amorphous multicomponent oxide with In, Ga and Zn cations in a mole ratio of 4:2:3, O atom (bonded to 2 In, 1 Ga and 1 Zn at 1.84 to 2.43 Å), pristine, quenched model 6 by LAK on r²SCAN geometries (remark: such values missed their lab check; a learned potential made the glass) => electric quadrupole coupling constant C_Q of the O-17 nucleus 2.92 MHz
amorphous Ga2O3, O atom (bonded to 3 Ga at 1.81 to 1.92 Å), defect-free, quenched sample 4 by LAK on r²SCAN geometries (remark: such values missed their lab check; a learned potential made the glass) => electric quadrupole coupling constant C_Q of the O-17 nucleus 5.59 MHz
amorphous In-Ga-Zn oxide (In:Ga:Zn = 1:1:2), O atom (bonded to 1 In and 3 Zn; 3.28 Å from the defect) at an O vacancy (charge 0; the missing O was bonded to 2 In and 2 Zn; nearest metals Zn at 1.7 Å, In at 2.0 Å, In at 2.1 Å, Zn at 2.4 Å and In at 3.2 Å) by LAK on r²SCAN geometries (remark: such values missed their lab check; a learned potential made the glass) => electric quadrupole coupling constant C_Q of the O-17 nucleus 2.90 MHz
amorphous multicomponent oxide with In, Ga and Zn cations in a mole ratio of 4:1:1, O atom (bonded to 2 In and 1 Ga at 1.82 to 2.34 Å), pristine, quenched model 3 by HSE06 on r²SCAN geometries (remark: such values missed their lab check; a learned potential made the glass) => electric quadrupole coupling constant C_Q of the O-17 nucleus -4.04 MHz
amorphous multicomponent oxide with In, Ga and Zn cations in a mole ratio of 2:1:2, O atom (of a hydroxyl; neighbours Zn at 2.01 Å (which has 5 O), In at 2.25 Å (4 O); H at 0.981 Å; 0.98 Å from the defect) at interstitial H (charge -1; as a hydroxyl; nearest metals Zn at 2.4 Å, Zn at 2.4 Å, Zn at 2.6 Å, In at 2.9 Å and In at 3.0 Å) by HSE06 on r²SCAN geometries (remark: such values missed their lab check; a learned potential made the glass; it may ionize in a larger cell; metals trap two of the electrons, and in HSE06 such forms are almost never as stable as charge +1; includes a lasting rearrangement of the glass; the sign means little, as η is near 1) => electric quadrupole coupling constant C_Q of the O-17 nucleus 5.85 MHz, quadrupolar asymmetry parameter ηQ 0.99
InGaZnO₄ in the amorphous state, O atom (bonded to 1 Ga and 3 Zn at 1.93 to 2.13 Å), pristine, quenched model 4 by r²SCAN with semicore states (remark: such values missed their lab check; a learned potential made the glass) => electric quadrupole coupling constant C_Q of the O-17 nucleus -1.61 MHz
amorphous In-Zn oxide (In:Zn = 1:3), O atom (bonded to 2 In and 2 Zn; 3.21 Å from the defect) at an O vacancy (charge 0; the missing O was bonded to 2 In and 2 Zn; nearest metals Zn at 1.6 Å, Zn at 1.8 Å, In at 1.9 Å, In at 2.8 Å and Zn at 2.9 Å) by HSE06 on r²SCAN geometries (remark: such values missed their lab check; a learned potential made the glass) => electric quadrupole coupling constant C_Q of the O-17 nucleus -2.51 MHz
amorphous In-Ga oxide (In:Ga = 3:1), O atom (bonded to 4 In; 3.16 Å from the defect) at interstitial H (charge -1; as H on metal; nearest metals In at 1.8 Å, In at 1.9 Å, Ga at 2.8 Å, Ga at 3.2 Å and In at 3.5 Å) by HSE06 on r²SCAN geometries (remark: such values missed their lab check; a learned potential made the glass; usually not the lowest form at this charge) => electric quadrupole coupling constant C_Q of the O-17 nucleus 3.28 MHz
amorphous In-Ga mixed oxide with a molar In-to-Ga ratio of 2:1, O atom (bonded to 4 In at 2.12 to 2.30 Å), pristine, quenched model 2 by LAK on r²SCAN geometries (remark: such values missed their lab check; a learned potential made the glass) => electric quadrupole coupling constant C_Q of the O-17 nucleus -1.88 MHz
amorphous multicomponent oxide with In, Ga and Zn cations in a mole ratio of 5:1:6, O atom (bonded to 3 In and 1 Ga; to 2 In, 1 Ga and 1 Zn without the defect; 2.78 Å from the defect) at an O vacancy (charge +2; the missing O was bonded to 2 In and 1 Zn; nearest metals Zn at 2.1 Å, In at 2.4 Å, In at 2.4 Å, Zn at 3.0 Å and In at 3.3 Å) by HSE06 on r²SCAN geometries (remark: such values missed their lab check; a learned potential made the glass; includes a lasting rearrangement of the glass) => electric quadrupole coupling constant C_Q of the O-17 nucleus 2.42 MHz
amorphous Ga-Zn mixed oxide with a molar Ga-to-Zn ratio of 1:5, O atom (bonded to 4 Zn; 2.76 Å from the defect) at an O vacancy (charge 0; the missing O was bonded to 4 Zn; nearest metals Zn at 1.4 Å, Zn at 1.9 Å, Zn at 1.9 Å, Ga at 3.3 Å and Zn at 3.5 Å) by r2SCAN meta-GGA (remark: such values missed their lab check; a learned potential made the glass) => electric quadrupole coupling constant C_Q of the O-17 nucleus -2.66 MHz, quadrupolar asymmetry parameter ηQ 0.34
amorphous multicomponent oxide with In, Ga and Zn cations in a mole ratio of 1:3:6, O atom (bonded to 1 In and 3 Zn at 1.94 to 2.08 Å), pristine, quenched model 2 by r2SCAN meta-GGA (remark: such values missed their lab check; a learned potential made the glass) => electric quadrupole coupling constant C_Q of the O-17 nucleus 1.37 MHz, quadrupolar asymmetry parameter ηQ 0.77